Calculated properties

monoclinic HfO2, O self-interstitial complexed with H in an interstitial position, total magnetic moment 0 μB for q = +1 and 1 μB for q = 0, metastable configuration at q = 0
functional: HISS
remark: a lower electronic state was found; one charge is never the lowest (negative U); from an extrapolated curve; such values missed their lab check
ΔE_rel at q = 0, initial geometry q = +1: 4.36 eV
dimensionless Huang–Rhys coupling constant S for the defect relaxing in charge state 0 from its charge +1 geometry: 120

amorphous InGaZnO4 with 6.9 OH/nm², band of the O-H stretch of OH bonded to Ga (one mode per cell) at the reacting site before the step O-HfCl3* + H2O → O-HfCl2(OH)* + HCl (earlier: HfCl4 binds at O-H and loses Cl as HCl), 1.2 nm² surface cell
functional: rev-vdW-DF2
remark: not checked against measurements; one small patch, and a learned potential made the glass; other bonds also changed, which the equation doesn't show
integrated IR absorption intensity per cell, polarised along the surface normal: 11 km/mol

Cu2Al3 (P-3m1), suspended 1.06 nm diameter [2-1-10]-oriented nanowire, 25-atom Al15Cu10 repeat unit
functional: r2SCAN
remark: not checked against measurements; magnetic here, unlike the bulk, perhaps spuriously; not relaxed again in its lowest spin state
excess energy with respect to bulk at 0 K: 0.557 eV/atom
energy relative to bulk, normalised to the nominal surface area (T = 0 K): 1.63 J/m^2

H transfer from adsorbed CH2CHNH2 to the Ni/Si-terminated NiSi(010) surface (unit cell with b < a < c) to give CHCHNH2* and H*
functional: harmonic transition-state theory on RPBE//rev-vdW-DF2
log10 kf(200 °C) in s⁻¹: -1.9
log10 kf(300 °C) in s⁻¹: 0.8
log10 kf(400 °C) in s⁻¹: 2.7
common logarithm of the rate constant of the back reaction in s⁻¹ per site, at 300 °C and unit coverages: 5.0
log10 of the reactive sticking coefficient at 300 °C: -7.1

O vacancy near the o-HfO2(100)/a-SiO2 interface, 0.3 Å into the orthorhombic HfO2 from interface 2, total charge +1, reaction: H in the O vacancy → the vacancy + H on a nearby anion
functional: r²SCAN + harmonic transition-state theory
remark: one path at one site in one model; only H's modes are counted; no tunnelling; not checked against measurements
H/D KIE for the forward step at 125 °C: 2.1
H/D KIE for the forward step at 400 °C: 1.7
deuterium kinetic isotope effect (kH/kD) for the backward reaction at 125 °C: 4.2
deuterium kinetic isotope effect (kH/kD) for the backward reaction at 400 °C: 2.5

Mo(C5H7O2)3 adsorbed on H-modified Mo(110) (9.1 H adatoms per nm²), 1.75 nm² cell, acac: acetylacetonate
functional: rev-vdW-DF2
remark: this method missed its lab check on clean surfaces
adsorption energy ΔE_ads (exothermic negative): -5.48 eV
adsorption energy relative to that on the clean surface (positive = destabilized): 1.35 eV

wurtzite GaN (P63mc), B on Ga's site next to Li on Ga's site, charge -1, spin 1/2, about C1 symmetry, nucleus: Ga with 4 N at 1.93 to 2.01 Å, 2.01 Å from the atom with the most spin
functional: DD-PBE0 on HSE06 geometries
remark: the isotropic part lacks core polarization
isotropic hyperfine parameter a(⁶⁹Ga): -90.4 MHz
b(⁶⁹Ga) (axial hf term, A∥ = a + 2b): -0.97 MHz

adsorbed CH3CH2CH2 on the Al/Cu-terminated (001) facet of the η2 phase of CuAl (lattice parameters a > c > b)
functional: RPBE//rev-vdW-DF2
remark: the same calculation in rev-vdW-DF2 missed its lab check
E_f (vs. CH4(g), H2(g)): 1.98 eV

Co in place of one Ru atom 4.6 Å below the Ru(10-10) surface
functional: r²SCAN+rVV10 on rescaled rev-vdW-DF2 geometries
remark: the same calculation in rev-vdW-DF2 missed its lab check on pure metals; its moment differs between functionals, so its structure may too; a lower magnetic state may have been missed
ΔE_subst with ferromagnetic Co(s) as source and Ru(s) as sink: 0.44 eV

3C-GaP, substitutional O on the P site complexed with substitutional N on the P site, charge state +1
functional: r2SCAN
Bader charge on a single Ga atom at 1.7 Å from the defect centre: 0.98 e
average net Bader charge of 2 gallium atoms at a distance of 2.8 Å from the defect centre: 1.00 e
average net Bader charge of 2 gallium atoms at a distance of 2.9 Å from the defect centre: 0.96 e
Bader charge on a single P atom at 3.0 Å from the defect centre: -0.81 e
Bader charge on a single P atom at 3.1 Å from the defect centre: -0.81 e
Bader charge on a single P atom at 3.4 Å from the defect centre: -0.79 e

hydroxylated (101) face of α-cristobalite SiO2 with 4.9 OH nm⁻² present as single silanols, band of the O-C stretch of CH bonded to two C and O (mixed with the Si-O stretch of OH bonded to Si; the lower in wavenumber of 2 such; one mode per cell) at the reacting site after the step O-SiMe3* + [AlMe2(OiPr)]2 → O-Al2Me3(OiPr)2* + SiMe4 (earlier: SiMe3(NMe2) binds at O-H and loses NMe2 as HNMe2), 1.6 nm² surface cell
functional: r²SCAN+rVV10
remark: the product may have lower forms
average length of the stretching bonds: 1.451 Å
interatomic force constant along the bond axis, from the Cartesian Hessian: 15.0 eV/Å²
share of the assigned vibration in the band: 30 %

N diffusion from a deeper to a shallower site at Al/Ni-terminated NiAl(110), weakest-bound of 4 N adatoms per supercell (5.7 atoms/nm²), from its preferred site 2.15 to 4.3 Å below the surface to its preferred subsurface site in the top 2.15 Å, others still adsorbed
functional: BEEF-vdW on rescaled rev-vdW-DF2 geometries
remark: not checked against measurements
overall activation energy (no ZPE): 0.10 eV

antipolar orthorhombic Pbca HfO2 with a strontium cation fraction of 6.25% and a compensating oxygen-vacancy concentration of 3.12% of O sites, in-plane lattice fixed to the polar phase's (001) plane at -2% biaxial strain, most stable orientation of this phase, one Hf30Sr2O62 special quasirandom structure
functional: r²SCAN+rVV10
remark: not checked against measurements
pseudocubic short-axis length: 4.921 Å
pseudocubic lattice parameter bpc, with apc ≤ bpc ≤ cpc: 5.153 Å
longest edge of the pseudocubic cell: 5.250 Å

gaseous SiFBr3, name: tribromofluorosilane
functional: binary-encounter-Bethe (BEB) theory on G0W0 levels//ωB97X-D3(BJ)
remark: not checked against measurements
electron kinetic energy at the ionisation cross-section peak (E_peak): 68 eV

a-InZnO (In:Zn = 2:1), O atom (neighbours In at 2.00 Å (which has 4 O), In at 2.08 Å (5 O), In at 2.11 Å (5 O)), no defects, quench #7, broadening = 1 eV, energy calibrated to expt. ZnO peak
functional: r²SCAN with a full core hole
remark: not checked against measurements; a learned potential made the glass
cross-section at the top of the only O K-edge NEXAFS peak: 1.09 Mb

a-Hf0.5Zr0.5O2/a-SiO2 stack, Zr atom (bonded to 6 O at 2.03 to 2.44 Å; 2.1 Å from the defect's centre; 4.8 Å into the amorphous Hf0.5Zr0.5O2 from the other interface) at an O vacancy (charge 0; 5.6 Å into the amorphous Hf0.5Zr0.5O2 from the interface) in a stack
functional: PBEsol ΔSCF on HSE06 geometries
remark: atoms' shifts narrowly missed their lab check; one small model of the interface; includes a wider rearrangement of the stack
Zr 3d binding energy shift relative to the average inside the defect-free amorphous Hf0.5Zr0.5O2: -1.39 eV
initial-state contribution to the Zr 3d core-level shift relative to the mean line position inside defect-free amorphous Hf0.5Zr0.5O2: -0.70 eV
core-hole relaxation contribution to the Zr 3d chemical shift vs. the defect-free a-Hf0.5Zr0.5O2 interior average: -0.69 eV

Hf on one Si site 5.1 Å below the Si-terminated C49-TiSi2(021) surface, lattice constants in the order a < c < b
functional: RPBE on rescaled rev-vdW-DF2 geometries
remark: the same calculation in rev-vdW-DF2 missed its lab check on pure metals; the real surface would probably be partly covered by its own adatoms
energy to replace one silicon atom with hafnium using the elemental solids as reservoirs: 1.87 eV

W(110)/a-Al2O3/W(110) (+6.2 O/nm²), H on O's site (1.5 Å into the amorphous Al2O3 from the electrode's outer plane; nearest its centre are H at 0.0 Å, W at 1.8 Å and Al at 1.8 Å) in a stack
functional: PBEsol on r²SCAN geometries
remark: atoms' shifts narrowly missed their lab check; one small model of the interface; the stack has a lower, rebuilt form; includes a wider rearrangement of the stack; atoms move off their sites
defect-induced initial-state W 4f core-level shift for one atom 1.8 Å from the defect center: -0.52 eV
defect-induced initial-state Al 2p core-level shift for one atom 1.8 Å from the defect center: 0.01 eV
defect-induced initial-state O 1s core-level shift for one atom 2.3 Å from the defect center: -0.26 eV
defect-induced initial-state O 1s core-level shift for one atom 2.4 Å from the defect center: -0.33 eV
defect-induced initial-state Al 2p core-level shift for one atom 2.6 Å from the defect center: 0.05 eV
defect-induced initial-state O 1s core-level shift for one atom 2.7 Å from the defect center: -0.04 eV

gaseous S(OEt)2, name: diethoxosulfur
functional: binary-encounter-Bethe (BEB) theory on G0W0 levels//ωB97X-D3(BJ)
remark: not checked against measurements
70 eV total electron ionisation (EI) cross-section: 18.6 Å²
100 eV total electron ionisation (EI) cross-section: 18.3 Å²
200 eV total electron ionisation (EI) cross-section: 14.7 Å²
500 eV total electron ionisation (EI) cross-section: 8.70 Å²
1000 eV total electron ionisation (EI) cross-section: 5.29 Å²

slab model of the orthorhombic Pca21 ZrO2 (111) surface (free-standing, 5 cation layers), polar c axis, 1 O adsorbed as peroxide per 46 Å² cell on each surface
functional: LDA on r²SCAN+rVV10 geometries
remark: not checked against measurements; includes the effect of the field from its faces' net charge; it may have no barrier to the lower form; only metastable
E_ads per O bound as peroxide (vs. bare film + O2, negative if favorable): -0.212 eV

uncharged 180° domain wall in an SnS-type monolayer of Sn2SeTe (Sn and Se above, Sn and Te below), started on a row with a lower metal, two walls per 10 cells
functional: LDA
remark: not checked against measurements; the walls overlap; the wall may be at a saddle, and functionals differ widely
domain-wall energy per unit length (negative when stripes are favoured): 8.82 meV/Å
max. polar off-centering between DWs divided by the monodomain value: 0.89

a-InGaO (In:Ga = 1:1), O atom (bonded to 1 In and 2 Ga; 3.46 Å from the defect) at an O vacancy with one H 3.2 Å away (charge -1; as H on metal; the missing O was bonded to 3 In and 1 Ga; the metals nearest to the vacant site are Ga at 1.7 Å, In at 1.8 Å, In at 2.5 Å, Ga at 3.6 Å and Ga at 3.7 Å)
functional: LAK on r²SCAN geometries
remark: such values missed their lab check; a learned potential made the glass; metals trap two of the electrons, and in HSE06 such forms are almost never as stable as charge +1
electric quadrupole coupling constant C_Q of the O-17 nucleus: 4.45 MHz

wurtzite ZnO, substitutional Al on the Zn site complexed with substitutional Ag on the Zn site, charge 0, C1 symmetry, local vibrational mode: the highest of 8, mainly a stretch of O-Al
functional: PBEsol at r²SCAN's lattice
remark: its lab check passed, but had no case like this
harmonic wavenumber: 742 cm^-1

(La, Cl) co-doped anatase TiO2 (1 La_Ti + 1 Cl_O in 16 f.u.), most stable of the configurations tested, unstressed, P1 space group
functional: r²SCAN+rVV10
remark: not checked against measurements
⟨La–X⟩ bond length: 2.369 Å
effective CN of La atoms: 5.8
⟨Ti–X⟩ bond length: 1.919 Å
effective CN of Ti atoms: 5.3